CsCl-type MnHg, Mn_Hg[0], supercell of 32 atoms, under mercury-rich conditions / PET-OMat-S (machine-learned potential) (remark: doubtful) / formation enthalpy 0.06 eV